Q: What does HSE06+D3(BJ) give for SbAsF6 in No. 6 (+5.4% shear strain between [100] and [010])?
A: The calculated smallest direct gap is 6.347 eV.